DFT results

Q: What does r²SCAN on r²SCAN+rVV10 geometries give for the reaction P-O + H2O → P-OH + H-O of one molecule with one P-O bond in BPSG oxide with atomic ratios B/Si = 3/14 and P/Si = 2/14 (simulation cell Si28B6P4O75) (one site chosen for a low-lying TS, bond length 1.58 Å, attacked P neighbors: 4 O, leaving O neighbors: 1 P + 1 Si, P–O–Si angle: 131°) (remark: barely checked against measurements; the glass is a bond-switching model; other bonds change too; probably about 0.2 eV too low, to judge by coupled cluster on molecules; the highest of 3 saddles; the H passes by way of another atom; a higher saddle may lie on the way)?
A: The ΔE‡ (relative to the separated gas molecule and glass) is 0.88 eV.